{"compound": "MgSiPAs", "space_group": "Cc, monoclinic", "system": "(010) face, film 4.1 angstroms in thickness", "method": "SCAN", "remark": "doubtful: it includes the strain energy of another functional's geometry", "surface formation energy [J m⁻²]": 0.72}